DFT results

compound; symmetry; functional; result
YMg14Al; Amm2; DFT (r2SCAN); "shortest Mg–Al distance 3.06 Å; closest Mg–Mg contact distance 3.07 Å; shortest Y–Al distance 3.15 Å"
tetragonal FrNbS₄Tl₂; I-42m, No. 121; hybrid DFT (HSE06); calculated electronic band gap 3.24 eV
Na4Pu3SbS8; R-3m; DFT (r2SCAN); "electron DOS mass mde 16 m0; conduction band effective density of states Nc at 300 K 1.5e+21 per cm³; energy separation to the next conduction band of the same spin 0.00 eV; ΔE from CBM to opposite-spin CBM 0.50 eV; density of states effective mass of holes 22 m0; effective density of states in the valence band at 300 K 2.6e+21 per cm³"
monoclinic As₂Pr; P2₁/c, No. 14; DFT (r2SCAN); "single-crystal elastic constant C11 120 GPa; single-crystal elastic constant C12 42.7 GPa; single-crystal elastic constant C13 44.7 GPa; single-crystal elastic constant C22 118 GPa; single-crystal elastic constant C23 43.0 GPa; single-crystal elastic constant C33 130 GPa"
orthorhombic InLaY₂; Immm, No. 71; DFT (r2SCAN); "imaginary part of the dielectric constant due to interband transitions at 0.5 eV 51; imaginary part of the dielectric constant due to interband transitions at 0.75 eV 33; imaginary part of the dielectric constant due to interband transitions at 1 eV 33; imaginary part of the dielectric constant due to interband transitions at 1.25 eV 30; imaginary part of the dielectric constant due to interband transitions at 1.5 eV 23; imaginary part of the dielectric constant due to interband transitions at 2 eV 19"
tetragonal B₂Mg₂Rh₅W; P4/mbm, No. 127; DFT (r2SCAN); "spectral position of the reflectivity minimum 570 nm; R at the reflectance dip 45 %"
monoclinic BiMgO₅V; P2₁/c, No. 14; DFT (r2SCAN); "Bader partial charge averaged over Bi sites 1.98 e; Bader partial charge averaged over Mg sites 1.77 e; Bader partial charge averaged over V sites 2.26 e; Bader partial charge averaged over O sites -1.20 e"
hexagonal Mn₃O₈Sb; P6₃mc, No. 186; r²SCAN+U; V/N 11.2 A^3/atom
Bi4Co6O19; R3; r²SCAN+U; enthalpy of formation -0.99 eV per atom
orthorhombic AuMg₃Rh; Cmcm, No. 63; DFT (r2SCAN); "imaginary part of the dielectric constant due to interband transitions at 0.5 eV 58; imaginary part of the dielectric constant due to interband transitions at 0.75 eV 38; imaginary part of the dielectric constant due to interband transitions at 1 eV 30; imaginary part of the dielectric constant due to interband transitions at 1.25 eV 19; imaginary part of the dielectric constant due to interband transitions at 1.5 eV 14; imaginary part of the dielectric constant due to interband transitions at 2 eV 11"
orthorhombic AlCs₂NaSb₂; Ibam, No. 72; r²SCAN+rVV10; "shortest Al–Sb distance 2.75 Å; shortest Na–Sb distance 3.16 Å; shortest Cs–Sb distance 3.77 Å"
tetragonal LaPdSn₃; I4mm, No. 107; DFT (r2SCAN); V/N 25.7 A^3/atom